Simulation summary

r2SCAN+D3(BJ) run on In4Se3S [R3m, #160] (remark: without LO-TO splitting) finished: highest zone-center phonon frequency = 267 cm⁻¹